## tetragonal rutile SnO2, Li in an interstitial position, charge +1, no free-carrier scattering, 1e20 defects/cm³, averaged over directions
PBEsol (partly with r²SCAN force constants) + T-matrix and Boltzmann transport results
remark: the same calculation in r2SCAN missed its lab check on dopants that give free carriers; the defect's scattering is probably a little low
lattice thermal conductivity κ_L at 300 K with the defect modeled as a massless force-constant perturbation: 32.9 W/mK

## 4H-SiC, Ca substitutional on C, 4H polytype, hexagonal (h) C site, charge +3, 1 unpaired electron, Ca relaxed off the site, no free-carrier scattering, averaged over directions
PBEsol (partly with r²SCAN force constants) + T-matrix and Boltzmann transport results
remark: the same calculation in r2SCAN missed its lab check on dopants that give free carriers; the defect's scattering is probably a little low; leaves out scattering by the defect's spin or reorientation; may not be converged in the phonon mesh; rough, as it's largely extrapolated to long waves; rough, as its electronic state depends on the k-points
κ_ph (T = 300 K, n_def = 1 × 10²¹ cm⁻³): 46.1 W/mK

## periclase (MgO), Bi substitutional on Mg, charge +3, no free-carrier scattering, 1e20 defects/cm³
r²SCAN + T-matrix and Boltzmann transport results
remark: this method missed its lab check on dopants that give free carriers; the defect's scattering is probably a little low
lattice thermal conductivity at 300 K with defect scattering from force-constant changes only: 43.5 W/mK

## α-Ga2O3, Fe substitutional on Ga, charge +2, 3 unpaired electrons, no free-carrier scattering, averaged over directions
HSE06 (partly with r²SCAN force constants) + T-matrix and Boltzmann transport results
remark: the same calculation in r2SCAN missed its lab check on dopants that give free carriers; the defect's scattering is probably a little low; leaves out scattering by the defect's spin or reorientation
phonon thermal conductivity at 300 K and a defect density of 1 × 10¹⁷ cm⁻³: 14.7 W/mK
k_L (300 K, defect conc. 1e18 cm⁻³): 14.7 W/mK
lattice thermal conductivity (LTC) with 1 × 10^19 defects/cm^3 at T = 300 K: 14.5 W/mK
κ_L at 300 K with 1 × 10²⁰ defects/cm³: 13.3 W/mK
κ_ph (T = 300 K, n_def = 1 × 10²¹ cm⁻³): 8.81 W/mK

## wurtzite AlN, P in an interstitial position, charge +5, no free-carrier scattering, averaged over directions
r²SCAN + T-matrix and Boltzmann transport results
remark: this method missed its lab check on dopants that give free carriers; the defect's scattering is probably a little low; its structure depends on the supercell's size
phonon thermal conductivity at 300 K and a defect density of 1 × 10¹⁷ cm⁻³: 343 W/mK
k_L (300 K, defect conc. 1e18 cm⁻³): 333 W/mK
lattice thermal conductivity (LTC) with 1 × 10^19 defects/cm^3 at T = 300 K: 265 W/mK
κ_L at 300 K with 1 × 10²⁰ defects/cm³: 132 W/mK
κ_ph (T = 300 K, n_def = 1 × 10²¹ cm⁻³): 49.6 W/mK

## c-In2O3, Gd substitutional on In, C2-symmetric In site, neutral
r²SCAN + T-matrix and Boltzmann transport results
remark: this method missed its lab check
phonon thermal conductivity at 300 K and a defect density of 1 × 10¹⁷ cm⁻³: 13.4 W/mK
k_L (300 K, defect conc. 1e18 cm⁻³): 13.4 W/mK
lattice thermal conductivity (LTC) with 1 × 10^19 defects/cm^3 at T = 300 K: 13.3 W/mK
κ_L at 300 K with 1 × 10²⁰ defects/cm³: 12.7 W/mK
κ_ph (T = 300 K, n_def = 1 × 10²¹ cm⁻³): 9.88 W/mK

## zinc-blende AlSb, Zr substitutional on Al, charge +1, no free-carrier scattering, 1e20 defects/cm³
r²SCAN + T-matrix and Boltzmann transport results
remark: this method missed its lab check on dopants that give free carriers; the defect's scattering is probably a little low
lattice thermal conductivity at 300 K with defect scattering from force-constant changes only: 24.4 W/mK

## α-Al2O3 in R-3c, No. 167, P in an interstitial position, charge -1, no free-carrier scattering, averaged over directions
PBEsol (partly with r²SCAN force constants) + T-matrix and Boltzmann transport results
remark: the same calculation in r2SCAN missed its lab check on dopants that give free carriers; the defect's scattering is probably a little low
phonon thermal conductivity at 300 K and a defect density of 1 × 10¹⁷ cm⁻³: 36.4 W/mK
k_L (300 K, defect conc. 1e18 cm⁻³): 36.2 W/mK
lattice thermal conductivity (LTC) with 1 × 10^19 defects/cm^3 at T = 300 K: 33.8 W/mK
κ_L at 300 K with 1 × 10²⁰ defects/cm³: 23.2 W/mK
κ_ph (T = 300 K, n_def = 1 × 10²¹ cm⁻³): 10.4 W/mK